{"formula": "ordered In0.5Ga0.5P0.75As0.25", "sg": "Amm2, #38", "xc": "GGA-PBE", "electron effective mass m* [mₑ]": 0.04}
{"formula": "ordered BaZr0.5Hf0.5O3", "sg": "P4/mmm, #123", "xc": "GGA-PBE", "electron effective mass m* [mₑ]": 0.53}